Calculated properties

According to DFT (r2SCAN), Ni10 Sc1 Sr1 [No. 47] has a formation energy of -0.12 eV/atom.

At the DFT (r2SCAN) level, La3 Mg7 Pd4 [No. 12] shows a formation energy of -0.53 eV/atom.

At the DFT (r2SCAN) level, Ag4 In2 Y3 [No. 12] shows a formation energy of -0.41 eV/atom.

According to r²SCAN+rVV10, Br2 Cl4 Tc1 Tl2 [No. 139] has a formation energy of -1.09 eV/atom.

At the DFT (r2SCAN) level, Ca3 Ga7 Pd4 [No. 12] shows a formation energy of -0.68 eV/atom.

At the DFT (r2SCAN) level, Al5 Pd1 Rh1 Sr1 [No. 44] shows a formation energy of -0.68 eV/atom.

At the DFT (r2SCAN) level, Na5H7Se4O18 [P-1] shows a formation energy of -1.20 eV/atom.

According to r²SCAN+rVV10, Au1 Ca1 La1 Se3 [No. 11] has a formation energy of -1.66 eV/atom.

At the DFT (r2SCAN) level, Am1 Fr2 O12 Te3 [No. 166] shows a formation energy of -1.64 eV/atom.

At the DFT (r2SCAN) level, Er1 O2 S3 U2 [No. 139] shows a formation energy of -2.78 eV/atom.

At the DFT (r2SCAN) level, Ca3 Ge13 Rh4 [No. 223] shows a formation energy of -0.43 eV/atom.

At the r²SCAN+rVV10 level, Br5 K1 Rb2 Sn1 [No. 36] shows a formation energy of -1.57 eV/atom.

According to DFT (r2SCAN), Ni2 Te1 Y2 [No. 187] has a formation energy of -0.85 eV/atom.

According to r²SCAN+U, Pb2Cu3B4O11 [P2/c] has a formation energy of -1.88 eV/atom.

According to DFT (r2SCAN), Mg3 Pd12 Sc1 [No. 123] has a formation energy of -0.56 eV/atom.

At the r²SCAN+rVV10 level, Ag1 Br6 K2 La1 [No. 14] shows a formation energy of -1.78 eV/atom.

At the DFT (r2SCAN) level, Cu1 Rh5 V4 [No. 123] shows a formation energy of -0.34 eV/atom.

At the DFT (r2SCAN) level, Cu1 S2 Sc1 Se1 Sr1 [No. 63] shows a formation energy of -1.78 eV/atom.

According to r²SCAN+rVV10, C14H10N2O4S [P-1] has a formation energy of -0.11 eV/atom.

At the r²SCAN+rVV10 level, C$_{22}$H$_{26}$F$_6$N$_6$O$_8$PtS$_2$ [No. 2] shows a formation energy of -0.45 eV/atom.

At the DFT (r2SCAN) level, Ca3 Mg12 Rh4 [No. 194] shows a formation energy of -0.32 eV/atom.

According to DFT (r2SCAN), Ca1 Dy1 H6 Re1 [No. 216] has a formation energy of -0.64 eV/atom.

According to r²SCAN+U, H1 Li1 O7 P2 V1 [No. 2] has a formation energy of -2.32 eV/atom.

According to DFT (r2SCAN), Nd$_2$(HPO$_3$)$_3$·H$_2$O [No. 14] has a formation energy of -2.25 eV/atom.

According to r²SCAN+rVV10, Ge1 Na1 Se2 [No. 10] has a formation energy of -0.74 eV/atom.

At the DFT (r2SCAN) level, Ag1 Ba1 Ge1 Mg2 [No. 107] shows a formation energy of -0.41 eV/atom.

According to DFT (r2SCAN), Al4 Ba1 Pd2 Sr1 [No. 38] has a formation energy of -0.64 eV/atom.

At the DFT (r2SCAN) level, Ge3 Pd1 Sr3 [No. 12] shows a formation energy of -0.73 eV/atom.

At the DFT (r2SCAN) level, Ga1 Pt4 Si1 [No. 123] shows a formation energy of -0.70 eV/atom.

According to r²SCAN+rVV10, Fr1 I2 Li1 [No. 129] has a formation energy of -1.55 eV/atom.

At the r²SCAN+rVV10 level, C$_{17}$H$_{17}$NO$_5$ [No. 2] shows a formation energy of -0.27 eV/atom.

According to DFT (r2SCAN), Cu2Sc2Ge4O13 [P21/m] has a formation energy of -2.10 eV/atom.